Computed values

Formula  Space group  Functional  Remark  Net moment [μB/atom]
Cd₃FeY₃Sb₂  P6̄2m, No. 189  PBE  -  0.00
ThLiF₅  P2₁2₁2₁, No. 19  r²SCAN  -  0.00
ordered BiBr₀.₅Cl₂.₅  P1, No. 1  PBE  -  0.00
Cu₂Mg₄La₃  P6̄2m, No. 189  PBE  -  0.00
ZrTi2CuN  Cmcm  r²SCAN  -  0.00
BeNb₃B₅  P6̄2m, No. 189  PBE  -  0.00
BiEuLi  Pnma, No. 62  r2SCAN+rVV10  -  2.33
Sm₂CaS₂F₄  I4/mmm, No. 139  PBE  4f moments left out  0.00
RhGaI₆  Fdd2, No. 43  r²SCAN  -  0.00
FeRbCl₃  Cmmm, No. 65  r2SCAN+U+rVV10  -  0.00
indium(I) chloride  P2₁3, No. 198  r2SCAN+rVV10  -  0.00
tausonite (strontium titanate)  -  r2SCANh  -  0.00